Simulation summary

YSc₃In₂N₆ (P2/m), neutral Va_Sc center (site 1 of 2), 24-atom supercell by DD-r²SCANH => calculated widest gap near the Fermi level 1.325 eV, calculated gap between filled and empty levels 0.000 eV, net spin moment of the cell 2.999 μB, largest spin moment on one atom 0.381 μB
InGa3N2As2 (Pm), neutral As interstitial, 32-atom cell, from the pure elements by GGA-PBEsol => formation energy 1.4 eV
Sn₂ZrF₈ (C2/m) by DFT-LDA => hole mass (harmonic mean over directions) 1.006 m_e
Ba₄SbTe₂Br (I4/mmm), neutral Va_Sb center, supercell size: 40 atoms, reference: pure elements by HSE (remark: doubtful: it includes the strain energy of another functional's geometry) => formation energy 3.5 eV
Hg₂ZnS₃ (Cmc2₁), (010) surface plane, 10.5 Å thick film by HSEsol (remark: doubtful: it includes the strain energy of another functional's geometry) => surface energy 0.3 J/m2
Ti₂ZrMoSe₆S₂ (C2) by r²SCAN => density of states within about 0.4 eV of the Fermi level 0.307 states/eV per atom, spin polarisation near the Fermi level 58.15 %, largest spin moment on one atom 1.494 μB
Pd₂Ag₅ (C2/c), (001) surface plane, 7.3 Å thick film by r²SCAN+SOC (remark: doubtful) => density of states within about 0.2 eV of the Fermi level 0.275 states/eV per atom
ZrCu₅Al₇ (C2), neutral Va_Al center (next to 7 Al, 6 Cu and 1 Zr), supercell size: 26 atoms, reference: pure elements by MACE-MPA-0 (machine-learned potential) => formation energy 1.6 eV